Calculated properties

Zr(CH3)F3 adsorbed on Al-terminated D023-ZrAl3(110) was studied in RPBE//rev-vdW-DF2 (remark: the same calculation in rev-vdW-DF2 missed its lab check), where its ΔEf [Zr(s), CH₄(g), HF(g), H₂(g) reference] equals -5.15 eV.
Within PBEsol on r2SCAN geometries, a neutral vacancy on the Ru sublattice (V_Ru) in ruthenium monosilicide (space group Pm3̄m, No. 221) (remark: not checked against measurements) is found to have an E_f (bulk Ru reference) of 2.03 eV.
Within r²SCAN, a Si vacancy near the interface of Al2O3 on Si(001) (0.2 Å into the Si from interface 1, the upper (001) face of Si against Al2O3, at a site bonded to 2 O + 2 Si, Fermi level at the VBM of Si, against Si) (remark: one site in one model; includes a wider rearrangement of the stack; its rebonding leaves an atom further out short of a bond; not checked against measurements) is found to have a ΔHf (q = 0) of 0.90 eV.
Cl_O in amorphous Ga-Zn oxide (Ga:Zn = 1:2) (O site originally coordinated by two Ga (1.86, 1.88 Å) and one Zn (1.96 Å), Fermi level at the CBM, referenced to ½Cl₂ and ½O₂) was studied in HSE06 (remark: a learned potential made the glass; not checked against measurements; one site in one model; includes a lasting rearrangement of the glass), where its charged-state formation energy (q = +1) equals 2.40 eV and its charged-state formation energy (q = -1) equals 3.17 eV.
Within r2SCAN+rVV10//rev-vdW-DF2, COOH on Mo(321) with 1.2 preadsorbed C₆H₆ per nm² (1.67 nm² surface supercell) (remark: the same calculation in rev-vdW-DF2 missed its lab check on clean surfaces) is found to have a reaction energy to form it from the gases H₂O, CH₄ and H₂ of 0.41 eV.
Within optB88-vdW//rev-vdW-DF2, RhCl(CO) adsorbed on Rh(100) (remark: the same calculation in rev-vdW-DF2 missed its lab check) is found to have a formation energy with Rh(s), CH₄(g), H₂O(g), HCl(g) and H₂(g) as reference species of -0.12 eV.
SiCH₃ adsorbed on a MnP-type RhSi(011) slab (axes b < a < c), Si-terminated and precovered with 13.9 F per nm² (1.58 nm² surface supercell) was studied in rev-vdW-DF2 (remark: this method missed its lab check on clean surfaces; the surface itself rearranges; the layer rearranges into a lower form than its reference; an adsorbed state may be short-lived; the search may have missed a lower arrangement of the layer; may include a further rebuilding of the surface; the layer is metastable), where its reaction energy to form it from the gases CH₄, SiH₄ and H₂ equals -0.09 eV and its change in adsorption energy relative to the clean surface (positive = weaker binding) equals 0.45 eV.
SiCl₂OH adsorbed on the (110) facet of Mo₅Si₃ with Si as the terminating layer was studied in r2SCAN+rVV10//rev-vdW-DF2 (remark: the same calculation in rev-vdW-DF2 missed its lab check), where its formation energy ΔEf with respect to gaseous H₂O, SiH₄, HCl and H₂ equals -3.96 eV.
Within optB88-vdW//rev-vdW-DF2, atomic H adsorbed on Al/Rh-terminated RhAl(110) precovered with 11.9 H per nm² (1.01 nm² surface supercell) (remark: the same calculation in rev-vdW-DF2 missed its lab check on clean surfaces) is found to have a H₂(g)-referenced formation energy of -0.05 eV and a change in adsorption energy relative to the clean surface (positive = weaker binding) of 0.38 eV.
HCO on Si-terminated Mo₃Si(110) with 17.7 preadsorbed Si atoms per nm² (1.35 nm² surface supercell) was studied in RPBE//rev-vdW-DF2 (remark: the same calculation in rev-vdW-DF2 missed its lab check on clean surfaces; the surface itself rearranges; the search may have missed a lower arrangement of the layer), where its reaction energy to form it from the gases CH₄, H₂O and H₂ equals 1.84 eV and its change in adsorption energy relative to the clean surface (positive = weaker binding) equals -0.34 eV.
an N vacancy near the interface of Si3N4 on GaN(1-100) (4.4 Å into the GaN from interface 2, at a site bonded to 4 Ga, Fermi level at the VBM of GaN, against N2 molecules) was studied in HSE06 (remark: one site in one model; not checked against measurements), where its ΔHf (q = +1) equals 1.11 eV, its ΔHf (q = 0) equals 4.11 eV and its ΔHf (q = -1) equals 7.20 eV.
H_i near the a-La₂O₃/a-SiO₂ interface (depth of 5.3 Å in amorphous La₂O₃ from interface 2, 1 O neighbor(s) in charge state +1, 3 La neighbor(s) in charge state -1, EF = E_VBM of a-La₂O₃, referenced to molecular H₂) was studied in HISS (remark: one site in one model; the H stays a proton, with its electrons on the stack's own atoms; not converged with the cell's size; not checked against measurements), where its ΔHf (q = 0) equals 0.83 eV.
Al(C2H5) adsorbed on Al/Cu-terminated η2-CuAl(001) (axes b < c < a) was studied in r2SCAN+rVV10//rev-vdW-DF2 (remark: the same calculation in rev-vdW-DF2 missed its lab check), where its formation energy referenced to solid Al and gas-phase CH₄ and H₂ equals 1.33 eV.
atomic H adsorbed on Al/Ni-terminated NiAl(110) precovered with 3.0 Me-amd per nm² (1.64 nm² cell, Me-amd: N,N'-dimethylacetamidinate) was studied in optB88-vdW//rev-vdW-DF2 (remark: the same calculation in rev-vdW-DF2 missed its lab check on clean surfaces), where its H₂(g)-referenced formation energy equals -0.37 eV.
Within HISS, N_O in amorphous In-Ga oxide (In:Ga = 1:5) (relative to half a molecule each of N₂ and O₂, electron chemical potential at the CBM, O site originally bonded to Ga at 1.84, 1.91 and 1.95 Å) (remark: a learned potential made the glass; not checked against measurements, and a related check on crystals missed; one site in one model) is found to have a charged-state formation energy (q = +1) of 6.25 eV and a charged-state formation energy (q = -1) of 3.06 eV.
Within HSE06, an In vacancy near the interface of pseudomorphic In0.5Ga0.5As on InP(001) (6.7 Å into the InP from interface 1, at a site bonded to 4 P, Fermi level at the VBM of In0.5Ga0.5As, against tetragonal In) (remark: one site in one model; the defect moves or rebonds away from this site; not converged with the cell's size; a hybrid's energy for a metal is a doubtful reference; not checked against measurements) is found to have a ΔHf (q = -1) of 4.67 eV.
CH₃N adsorbed on the (101̄1) facet of Ni₂Al₃ with Al as the terminating layer was studied in r2SCAN+rVV10//rev-vdW-DF2 (remark: the same calculation in rev-vdW-DF2 missed its lab check), where its reaction energy to form it from the gases CH₄, NH₃ and H₂ equals -0.22 eV.
O at an interstitial site near the interface between (001)-oriented bixbyite In₂O₃ and an amorphous Al₂O₃ overlayer (2.7 Å into the amorphous Al2O3 from interface 2, bonded to 1 Al + 1 In + 1 O at charge +2, bonded to 3 Al at charge -2, Fermi level at the VBM of bixbyite In2O3, against O2 molecules) was studied in HSE06 (remark: one site in one model; not converged with the cell's size; its depth differs with its charge; not checked against measurements), where its ΔHf (q = +2) equals -1.75 eV.
Within HISS, interstitial O near the interface of amorphous HfO2 on amorphous In2O3 (3.1 Å into the amorphous HfO2 from interface 1, bonded to 3 Hf at charge 0, bonded to 3 Hf at charge -2, Fermi level at the VBM of amorphous In2O3, against O2 molecules) (remark: one site in one model; includes a wider rearrangement of the stack; the defect moves or rebonds away from this site; not converged with the cell's size; not checked against measurements) is found to have a ΔHf (q = 0) of -0.52 eV.
vacant O site near the boundary between HfO₂ and GaN(0001) (GaN(0001)/a-HfO₂, Ga face, interface 1, 3.0 Å into a-HfO₂, site coordinated by 3 Hf, Fermi energy at the GaN valence-band edge, vs. O₂ molecules) was studied in HSE06 (remark: one site in one model; not checked against measurements), where its ΔHf (q = 0) equals 5.77 eV.
Within r2SCAN+rVV10//rev-vdW-DF2, Al(CH₃)₂ at Al-terminated TiAl(110) (γ phase) precovered by 17.5 F per nm² (1.37 nm² surface supercell) (remark: the same calculation in rev-vdW-DF2 missed its lab check on clean surfaces; the surface itself rearranges; the layer has a lower arrangement that the search missed; the search may have missed a lower arrangement of the layer; may include a further rebuilding of the surface; the slab's lower magnetic state isn't used) is found to have a formation energy referenced to solid Al and gas-phase CH₄ and H₂ of 0.09 eV.
SiH₃ adsorbed on the Si-terminated NbSi₂(101̄2) surface pre-covered by 16.3 F nm⁻² (1.53 nm² surface supercell) was studied in optB88-vdW//rev-vdW-DF2 (remark: the same calculation in rev-vdW-DF2 missed its lab check on clean surfaces; the surface itself rearranges; the layer rearranges into a higher form than its reference, and a lower one may exist; the layer has a lower arrangement that the search missed; may include a further rebuilding of the surface), where its ΔE_form (ref. SiH₄(g) and H₂(g)) equals 0.38 eV and its change in adsorption energy relative to the clean surface (positive = weaker binding) equals 1.23 eV.
Ta(CH₃)(NH)Cl adsorbed on the nitrogen-terminated (101̄1) face of epsilon-phase TaN was studied in r2SCAN+rVV10//rev-vdW-DF2 (remark: the same calculation in rev-vdW-DF2 missed its lab check; some starts fell apart, so it may be short-lived), where its formation energy with Ta(s), CH₄(g), HCl(g), NH₃(g) and H₂(g) as reference species equals -4.17 eV.
Within HSE06, an O vacancy near the interface of orthorhombic Hf₀.₅Zr₀.₅O₂(100) on amorphous Al₂O₃ (0.1 Å into the amorphous Al2O3 from interface 2, at a site bonded to 2 Al + 1 Hf + 1 Zr, Fermi level at the VBM of orthorhombic Hf0.5Zr0.5O2, against O2 molecules) (remark: one site in one model; a lower structure may be missing; not checked against measurements) is found to have a ΔHf (q = +2) of -2.66 eV.